DFT results

DFT-r2SCAN run on PbCd4Se5 (Imm2), -3% [001] uniaxial strain finished: mean atomic volume = 30.6 Å^3/atom
DFT (LDA) run on Mo2Sb3 (R-3c) finished: electronic density of states near the Fermi level (within about 0.2 eV) = 0.979 states/eV per atom
DFT-r2SCAN run on ordered Sc0.6In0.2Ga0.2N (Imm2), (001)-plane biaxial strain: -4.5% finished: electron effective mass = 0.34 m0
PET-OMat-S (machine-learned potential) run on BaMgC2N4 (R-3m) finished: mean atomic volume = 15.9 Å^3/atom
DFT-HSE06 run on ordered Ba0.75Ca0.25Te0.5Se0.5 (Cmmm) finished: mean atomic volume = 37.7 Å^3/atom
rev-vdW-DF2 run on HfSnPt2Te8 (C2/m) finished: mean atomic volume = 28.0 Å^3/atom
DFT-r2SCAN run on TiMoRu2 (P4/mmm) (remark: doubtful: the average over energy may be far from the value at the Fermi level itself, and can even change the other way) finished: electronic density of states near the Fermi level (within about 0.2 eV) = 0.702 states/eV per atom
optB86b-vdW run on Ag2CoAu9 (C2/m) finished: net spin moment = 0.15 μ_B/atom
HISS run on Nb6FeSb2 (P-62m) finished: mean atomic volume = 17.7 Å^3/atom
DFT-r2SCAN run on YAg2Ga2 (I4/mmm) finished: electronic density of states near the Fermi level (within about 0.2 eV) = 0.441 states/eV per atom
DFT-PBEsol run on KRuO3 (P21/c), +1% biaxial strain in the (001) plane (remark: doubtful: two programs disagree under PBEsol) finished: maximum local spin moment = 0.457 μB, E(ε) − E(0) = 2.469 meV per atom
rev-vdW-DF2 run on TiSnPtSe6 (P3m1), +2% strain along [1-100], no Poisson relaxation finished: electronic density of states near the Fermi level (within about 0.2 eV) = 0.268 states/eV per atom, E(ε) − E(0) = 3.226 meV per atom, uniaxial stress σ (positive in tension) = 2.275 GPa